Simulation summary

Crystal & Symmetry & Functional & Intensity reflection coefficient at 450 nm [%] & Intensity reflection coefficient at 550 nm [%] & Intensity reflection coefficient at 633 nm [%] & Intensity reflection coefficient at 650 nm [%] \\
\hline
HfIn$_{6}$Sc & P4/mmm, #123 & r²SCAN & 59 & 65 & 65 & 65 \\
La3Au2 & P4/mbm & r²SCAN & 61 & 66 & 68 & 68 \\
AgCa$_{2}$Zn$_{3}$ & Cm, #8 & r²SCAN & 64 & 70 & 69 & 68 \\
Mg2Ni2Ga & C2/c & r²SCAN & 53 & 57 & 61 & 62 \\
Ge$_{2}$IrNi$_{9}$ & P4/mmm, #123 & r²SCAN & 60 & 66 & 68 & 69 \\
Mg$_{8}$Pt$_{2}$Zn & Immm, #71 & r²SCAN & 69 & 66 & 66 & 67 \\
IrNSr$_{2}$ & P4/mmm, #123 & r2SCAN+rVV10 & 41 & 48 & 42 & 41 \\
Ca2LaPd9 & R-3m & r²SCAN & 55 & 57 & 59 & 60 \\
GaYZn & Imm2, #44 & r²SCAN & 41 & 41 & 53 & 56 \\
Al$_{2}$HfMn & P4/mmm, #123 & r²SCAN & 47 & 51 & 55 & 55 \\
Co$_{4}$GaGeTi$_{2}$ & R$\bar{3}$m, #166 & r²SCAN & 60 & 56 & 49 & 48 \\
AuNiY$_{2}$ & P2$_{1}$/m, #11 & r²SCAN & 55 & 59 & 57 & 57 \\
In$_{3}$LaPd$_{2}$ & P6/mmm, #191 & r²SCAN & 43 & 44 & 61 & 62 \\
NiBiAs & Pmn21 & r²SCAN & 60 & 62 & 64 & 64 \\
Ge$_{2}$Mg$_{4}$PtRh & P$\bar{6}$m2, #187 & r²SCAN & 48 & 51 & 52 & 51 \\
GeSe$_{2}$Y$_{3}$ & P$\bar{3}$m1, #164 & r²SCAN & 32 & 33 & 34 & 33 \\
Cu$_{3}$Y$_{3}$Zn$_{8}$ & Immm, #71 & r²SCAN & 53 & 61 & 70 & 70 \\
AgAl$_{4}$Ca$_{2}$Ga$_{3}$ & P$\bar{4}$m2, #115 & r²SCAN & 61 & 58 & 52 & 52 \\
In$_{3}$Rh$_{4}$Sn & I4/mmm, #139 & r²SCAN & 44 & 47 & 45 & 46 \\
LaMg$_{3}$Zn$_{3}$ & P6$_{3}$/m, #176 & r²SCAN & 72 & 71 & 72 & 72 \\
AuCeIn & P$\bar{6}$2m, #189 & r²SCAN & 46 & 51 & 59 & 59 \\
In$_{3}$Pd$_{4}$Sr$_{2}$ & Cmce, #64 & r²SCAN & 50 & 58 & 63 & 64 \\
CuGa$_{5}$Hf & P4/mmm, #123 & r²SCAN & 62 & 64 & 67 & 67 \\
Cu$_{2}$GePt$_{2}$ & R$\bar{3}$m, #166 & r²SCAN & 40 & 52 & 61 & 62 \\